First-principles data

Formula; System; Theory; Remark; ¹⁷O quadrupolar coupling constant C_Q [MHz]
low-density amorphous InGaZnO4 (5.24 g/cm³); "O atom (bonded to 2 Ga and 1 Zn; 3.62 Å from the defect) at an O vacancy holding one H (charge +1; as H on metal; the missing O was bonded to 1 Ga and 2 Zn; nearest metals Ga at 1.9 Å, Zn at 2.1 Å, Zn at 2.2 Å, Zn at 3.0 Å and Ga at 3.0 Å)"; LAK on r²SCAN geometries; "such values missed their lab check; a learned potential made the glass; includes a lasting rearrangement of the glass"; -3.89